Simulation summary

B3LYP-D4/C-PCM predicts that the third transition state in the aqueous cleavage of the Y-O bond of YCl2(H2O)-OY(OH)2(H2O) (a cluster model of Y2O3) by H2O2, with the O-O bond of H2O2 kept intact (3 further explicit waters, etchant at 1 mol/L, a path on which the metal first binds the new group; at this point: Y-O breaks and H transfer) has a r(Y–O_leaving) of 2.645 Å and a magnitude of the unstable-mode frequency of 696 1/cm.